{"compound": "a free-standing (101) film of 8 cation layers cut from polar orthorhombic (Pca21) Hf0.5Zr0.5O2", "system": "polar axis c, Hf and Zr in alternate planes, with 4 H2O taken up on each face per 37 Å² cell", "method": "r2SCAN+rVV10", "remark": "not checked against measurements; the bare film is only metastable; it may have no barrier to the lower form; some molecules are loosely bound and turn easily; sensitive to the arrangement of H; only metastable", "shift in bulk-based ionization potential from the bare-slab value (averaged over both surfaces) [eV]": -1.13}
{"compound": "(100)-cut slab of B1-AlN (Fm-3m) with 8 cationic layers and vacuum on both sides", "system": "2×2 cell, with 2 H2O taken up on each face per 32 Å² cell", "method": "one-shot HSE06 on r2SCAN+rVV10 orbitals and geometries", "remark": "not checked against measurements; it may have no barrier to the lower form; sensitive to the arrangement of H; only metastable", "shift in bulk-based ionization potential from the bare-slab value (averaged over both surfaces) [eV]": -3.52}